| Formula | Space group | System | Theory | Remark | Result |
|---|---|---|---|---|---|
| BiYO2Te | I4mm | +1.6% [100] uniaxial strain | PET-OMat-S+D3(BJ) (machine-learned potential) | - | energy relative to the unstrained cell 4.002 meV/atom; uniaxial stress, positive in tension 3.544 GPa |
| bcc iron | - | biaxial ε∥ = +1.5%, (001) plane | EAM (force field) | - | energy relative to the unstrained cell 3.526 meV/atom; mean in-plane stress, positive in tension 3.239 GPa |
| rock-salt AgCl | Fm-3m | -1% biaxial strain in the (111) plane | PBE+D3(BJ) | - | energy relative to the unstrained cell 0.195 meV/atom; mean in-plane stress, positive in tension -0.199 GPa |
| rock-salt quicklime | - | biaxial ε∥ = +2%, (001) plane | GGA-PBE | - | energy relative to the unstrained cell 6.973 meV/atom; mean in-plane stress, positive in tension 3.980 GPa |
| ordered Al0.75Ga0.25Bi | P-43m | biaxial ε∥ = -1%, (001) plane | GGA-PBEsol | - | energy relative to the unstrained cell 1.156 meV/atom; mean in-plane stress, positive in tension -0.592 GPa |
| blue gold (AuIn2) | - | (001)-plane biaxial strain: +1%, cell clamped out of plane | MACE-MPA-0 (machine-learned potential) | - | energy relative to the unstrained cell 1.737 meV/atom; mean in-plane stress, positive in tension 1.089 GPa |
| NaLi2F3 | I4/mmm | -2% [001] uniaxial strain | GGA-PBE | - | energy relative to the unstrained cell 1.445 meV/atom; uniaxial stress, positive in tension -1.970 GPa |
| AlInGa4As6 | Cm | +3.6% biaxial strain in the (001) plane, other dimensions held | GGA-PBE | - | energy relative to the unstrained cell 26.99 meV/atom; mean in-plane stress, positive in tension 4.373 GPa |
| V2TaMoO8 | Cmmm | -2.25% [100] uniaxial strain | SevenNet-l3i5 (machine-learned potential) | - | energy relative to the unstrained cell 3.464 meV/atom; uniaxial stress, positive in tension -5.964 GPa |
| Cd5HgS3Te3 | P3m1 | (11-20)-plane biaxial strain: +2%, cell clamped out of plane | Stillinger-Weber (force field) | - | energy relative to the unstrained cell 8.202 meV/atom; mean in-plane stress, positive in tension 2.206 GPa |
| 4H-silicon carbide | - | +0.5% [0001] uniaxial strain | Vashishta (force field) | - | energy relative to the unstrained cell 0.296 meV/atom; uniaxial stress, positive in tension 1.863 GPa |
| Rh2Al5 | P6_3/mmc | biaxial ε∥ = +1%, (10-10) plane | PET-MAD-S 1.6 (machine-learned potential) | - | energy relative to the unstrained cell 2.351 meV/atom; mean in-plane stress, positive in tension 2.420 GPa |
| TiCo2Al | P4/mmm | +1% biaxial strain in the (110) plane | MACE-MPA-0 (machine-learned potential) | - | energy relative to the unstrained cell 2.046 meV/atom; mean in-plane stress, positive in tension 2.660 GPa |
| macedonite (PTO) | - | +1.5% [110] uniaxial strain | LDA | - | energy relative to the unstrained cell 1.926 meV/atom; uniaxial stress, positive in tension 3.448 GPa |
| NaSrIn3P4 | P-43m | biaxial ε∥ = +3%, (001) plane | PET-OMAD-S+D3(BJ) (machine-learned potential) | - | energy relative to the unstrained cell 10.13 meV/atom; mean in-plane stress, positive in tension 2.008 GPa |
| CsCl-type CoFe | - | +2.4% [001] uniaxial strain | MEAM (force field) | - | energy relative to the unstrained cell 1.583 meV/atom; uniaxial stress, positive in tension 1.742 GPa |
| Si2GeO6 | C222 | +2% biaxial strain in the (001) plane | rigid-ion Morse (force field) | - | energy relative to the unstrained cell 4.765 meV/atom; mean in-plane stress, positive in tension 2.547 GPa |
| rock-salt titanium mononitride | Fm-3m | +1.5% [111] uniaxial strain | PET-OMAD-S (machine-learned potential) | - | energy relative to the unstrained cell 2.286 meV/atom; uniaxial stress, positive in tension 5.225 GPa |
| ordered In0.5Al0.5P0.5Sb0.5 | R3m | biaxial ε∥ = +1%, (0001) plane | r²SCAN | - | energy relative to the unstrained cell 2.216 meV/atom; mean in-plane stress, positive in tension 1.286 GPa |
| ordered TiTa0.5Nb0.5Al6 | Pmmm | +2% [100] uniaxial strain | SevenNet-l3i5 (machine-learned potential) | - | energy relative to the unstrained cell 0.842 meV/atom; uniaxial stress, positive in tension 0.859 GPa |
| Ti3VO8 | Cm | (001)-plane biaxial strain: -3%, cell clamped out of plane | MACE-MPA-0+D3(BJ) (machine-learned potential) | - | energy relative to the unstrained cell 27.77 meV/atom; mean in-plane stress, positive in tension -13.24 GPa |
| Ti2NbN3 | Immm | biaxial ε∥ = +0.75%, (001) plane | SevenNet-l3i5 (machine-learned potential) | - | energy relative to the unstrained cell 1.620 meV/atom; mean in-plane stress, positive in tension 3.418 GPa |
| magnesia | Fm-3m | +3% [111] uniaxial strain | rigid-ion Morse (force field) | - | energy relative to the unstrained cell 7.020 meV/atom; uniaxial stress, positive in tension 7.984 GPa |
| Pb2ZrSnO6 | Amm2 | biaxial ε∥ = -2%, (001) plane | MACE-MPA-0 (machine-learned potential) | - | energy relative to the unstrained cell 6.257 meV/atom; mean in-plane stress, positive in tension -2.977 GPa |
| ordered Cd0.6Hg0.4Se | I-4m2 | biaxial ε∥ = -1.2%, (110) plane | GGA-PBEsol | - | energy relative to the unstrained cell 1.136 meV/atom; mean in-plane stress, positive in tension -0.496 GPa |
| ordered Sn0.375Si0.125Ge0.5 | P-43m | (001)-plane biaxial strain: +1.6%, cell clamped out of plane | GFN1-xTB (tight binding) | - | energy relative to the unstrained cell 6.206 meV/atom; mean in-plane stress, positive in tension 2.230 GPa |
| MnFeB8 | P2/m | +0.75% shear strain between [100] and [010] | MACE-MPA-0 (machine-learned potential) | - | energy relative to the unstrained cell 0.256 meV/atom; shear stress 1.535 GPa |
| Hf2Ti3N5 | R-3m | +1% uniaxial strain along [11-20] | MACE-MPA-0 (machine-learned potential) | - | energy relative to the unstrained cell 1.129 meV/atom; uniaxial stress, positive in tension 3.453 GPa |
| hafnium germanate | Cmmm | biaxial ε∥ = +3%, (001) plane | GGA-PBE | - | energy relative to the unstrained cell 21.85 meV/atom; mean in-plane stress, positive in tension 9.706 GPa |
| L12 AgPt3 | Pm-3m | -4.5% uniaxial strain along [001] | PET-OMat-S (machine-learned potential) | - | energy relative to the unstrained cell 8.810 meV/atom; uniaxial stress, positive in tension -3.672 GPa |
| Fe3CoPdNi | Cm | +1.2% uniaxial strain along [001] | EAM (force field) | - | energy relative to the unstrained cell 0.414 meV/atom; uniaxial stress, positive in tension 0.841 GPa |
| beta-nickel monoaluminide | - | biaxial ε∥ = +1.5%, (001) plane | r²SCAN | doubtful | energy relative to the unstrained cell 2.286 meV/atom |